Computed values

K2Ag2SnTe4 (Fmm2) / r2SCAN + SOC / spin splitting ΔEVB 18 meV / valence-band spin-splitting constant 0.34 eV Å / spin splitting ΔCB 6 meV / spin-splitting parameter α of the conduction band 0.26 eV Å
Rb2KBiF6 (Fm-3m) / r2SCAN + SOC / spin splitting ΔEVB 0.00 meV / valence-band spin-splitting constant 0.00 eV Å / spin splitting ΔCB 0.00 meV / spin-splitting parameter α of the conduction band 0.00 eV Å